monoclinic Lu$_2$Cr$_2$C$_3$ [C2/m, monoclinic], +1.6% biaxial strain parallel to (100), zero out-of-plane strain by r²SCAN (remark: doubtful) -> strain energy per atom 7.160 meV/atom
rhombohedral In$_7$PAs$_4$Sb$_2$ [R3m, rhombohedral], +4.5% biaxial strain parallel to (10$\bar{1}$0), zero out-of-plane strain by PBEsol -> strain energy per atom 40.93 meV/atom, average in-plane stress (tensile positive) 4.465 GPa
Pd2In3 [P-3m1], -3% biaxial strain in the (10-10) plane, other dimensions held by PET-OMAD-S (machine-learned potential) -> strain energy per atom 28.92 meV/atom, average in-plane stress (tensile positive) -8.555 GPa
orthorhombic CaCu$_3$O$_4$ [Cmmm, orthorhombic], under uniaxial strain of -0.5% in the [010] direction by PBEsol (remark: doubtful) -> strain energy per atom 0.260 meV/atom, uniaxial stress σ (positive in tension) -1.357 GPa